Calculated properties

Li$_{2}$CrTc$_{3}$O$_{8}$ (R3m) | r²SCAN+U | G-modulus 80.1 GPa | Young's modulus of elasticity 207 GPa | Poisson coefficient 0.29 | theoretical density 5.63 g/cc | modulus of hydrostatic compression 165 GPa | elastic anisotropy (universal index) 0.40
Mg$_{3}$Pd$_{3}$In (R-3m) | r2SCAN | G-modulus 29.7 GPa | Young's modulus of elasticity 80.6 GPa | Poisson coefficient 0.36 | theoretical density 6.63 g/cc | modulus of hydrostatic compression 92.2 GPa | elastic anisotropy (universal index) 1.7
Ba$_{2}$CaFeO$_{6}$ (Fm-3m) | r²SCAN+U | G-modulus 62.0 GPa | Young's modulus of elasticity 158 GPa | Poisson coefficient 0.28 | theoretical density 5.55 g/cc | modulus of hydrostatic compression 118 GPa | elastic anisotropy (universal index) 0.15
LaRhAsO (P4/nmm) | r2SCAN | G-modulus 43.9 GPa | Young's modulus of elasticity 114 GPa | Poisson coefficient 0.30 | theoretical density 7.56 g/cc | modulus of hydrostatic compression 95.3 GPa | elastic anisotropy (universal index) 0.33
Nb$_{14}$MoSn (P4/mmm) | r2SCAN | G-modulus 25.9 GPa | Young's modulus of elasticity 74.2 GPa | Poisson coefficient 0.43 | theoretical density 8.70 g/cc | modulus of hydrostatic compression 175 GPa | elastic anisotropy (universal index) 3.3
Sr$_{2}$GaSi (P2$_{1}$/m) | r2SCAN | G-modulus 29.4 GPa | Young's modulus of elasticity 70.7 GPa | Poisson coefficient 0.20 | theoretical density 3.85 g/cc | modulus of hydrostatic compression 39.3 GPa | elastic anisotropy (universal index) 0.21
TaV$_{5}$Mo$_{4}$ (P4/mmm) | r2SCAN | G-modulus 47.1 GPa | Young's modulus of elasticity 132 GPa | Poisson coefficient 0.40 | theoretical density 9.35 g/cc | modulus of hydrostatic compression 226 GPa | elastic anisotropy (universal index) 2.2
CaInGa$_{3}$ (Pmn2$_{1}$) | r2SCAN | G-modulus 32.8 GPa | Young's modulus of elasticity 81.8 GPa | Poisson coefficient 0.25 | theoretical density 5.46 g/cc | modulus of hydrostatic compression 53.9 GPa | elastic anisotropy (universal index) 0.69
Sr$_{2}$GaIrO$_{6}$ (P2$_{1}$/c) | r2SCAN | G-modulus 54.0 GPa | Young's modulus of elasticity 147 GPa | Poisson coefficient 0.36 | theoretical density 7.41 g/cc | modulus of hydrostatic compression 177 GPa | elastic anisotropy (universal index) 1.7
Hf$_{2}$NiSi$_{2}$ (C2/m) | r2SCAN | G-modulus 89.7 GPa | Young's modulus of elasticity 230 GPa | Poisson coefficient 0.28 | theoretical density 10.1 g/cc | modulus of hydrostatic compression 175 GPa | elastic anisotropy (universal index) 0.43
CaCuW$_{2}$O$_{8}$ (P-1) | r2SCAN | G-modulus 42.5 GPa | Young's modulus of elasticity 109 GPa | Poisson coefficient 0.28 | theoretical density 6.59 g/cc | modulus of hydrostatic compression 67.9 GPa | elastic anisotropy (universal index) 3.0
Sr$_{3}$AlO (Pm-3m) | r²SCAN+rVV10 | G-modulus 30.6 GPa | Young's modulus of elasticity 74.7 GPa | Poisson coefficient 0.22 | theoretical density 3.72 g/cc | modulus of hydrostatic compression 44.6 GPa | elastic anisotropy (universal index) 0.22
BaPdZn$_{2}$Ga (Imm2) | r2SCAN | G-modulus 15.4 GPa | Young's modulus of elasticity 42.0 GPa | Poisson coefficient 0.36 | theoretical density 6.79 g/cc | modulus of hydrostatic compression 49.9 GPa | elastic anisotropy (universal index) 1.2
Sr$_{5}$Ge$_{2}$Si (I4/mcm) | r2SCAN | G-modulus 22.9 GPa | Young's modulus of elasticity 55.7 GPa | Poisson coefficient 0.22 | theoretical density 3.88 g/cc | modulus of hydrostatic compression 32.8 GPa | elastic anisotropy (universal index) 0.31
VCr$_{5}$Si$_{2}$ (P-4m2) | r2SCAN | G-modulus 158 GPa | Young's modulus of elasticity 363 GPa | Poisson coefficient 0.15 | theoretical density 6.59 g/cc | modulus of hydrostatic compression 172 GPa | elastic anisotropy (universal index) 0.05
La$_{11}$Ni$_{4}$In$_{9}$ (Cmmm) | r2SCAN | G-modulus 27.5 GPa | Young's modulus of elasticity 70.5 GPa | Poisson coefficient 0.28 | theoretical density 7.10 g/cc | modulus of hydrostatic compression 54.3 GPa | elastic anisotropy (universal index) 0.37
YPd$_{6}$Sb (P4/mmm) | r2SCAN | G-modulus 42.1 GPa | Young's modulus of elasticity 115 GPa | Poisson coefficient 0.37 | theoretical density 10.6 g/cc | modulus of hydrostatic compression 149 GPa | elastic anisotropy (universal index) 2.2
Ca$_{2}$MgSe$_{3}$ (Immm) | r2SCAN | G-modulus 36.7 GPa | Young's modulus of elasticity 90.2 GPa | Poisson coefficient 0.23 | theoretical density 3.89 g/cc | modulus of hydrostatic compression 55.4 GPa | elastic anisotropy (universal index) 0.10
SrB$_{2}$Se$_{4}$ (Cc) | r2SCAN | G-modulus 16.1 GPa | Young's modulus of elasticity 41.2 GPa | Poisson coefficient 0.28 | theoretical density 4.27 g/cc | modulus of hydrostatic compression 29.6 GPa | elastic anisotropy (universal index) 1.2
CaMn4O8 (C2/m) | r²SCAN+U | G-modulus 50.5 GPa | Young's modulus of elasticity 127 GPa | Poisson coefficient 0.25 | theoretical density 3.80 g/cc | modulus of hydrostatic compression 77.8 GPa | elastic anisotropy (universal index) 2.8
Sr2Ca3Ga4 (P21/c) | r2SCAN | G-modulus 16.4 GPa | Young's modulus of elasticity 41.5 GPa | Poisson coefficient 0.27 | theoretical density 3.51 g/cc | modulus of hydrostatic compression 28.2 GPa | elastic anisotropy (universal index) 1.9
K₃RhCl₆ (No. 14) | r²SCAN+rVV10 | G-modulus 11.7 GPa | Young's modulus of elasticity 30.2 GPa | Poisson coefficient 0.29 | theoretical density 2.81 g/cc | modulus of hydrostatic compression 24.1 GPa | elastic anisotropy (universal index) 0.18
Pt9Sn2Sb (P4/mmm) | r2SCAN | G-modulus 52.4 GPa | Young's modulus of elasticity 146 GPa | Poisson coefficient 0.39 | theoretical density 17.8 g/cc | modulus of hydrostatic compression 218 GPa | elastic anisotropy (universal index) 0.05
CaFeIrGe$_{2}$ (I-4m2) | r2SCAN | G-modulus 54.1 GPa | Young's modulus of elasticity 139 GPa | Poisson coefficient 0.29 | theoretical density 8.23 g/cc | modulus of hydrostatic compression 108 GPa | elastic anisotropy (universal index) 0.06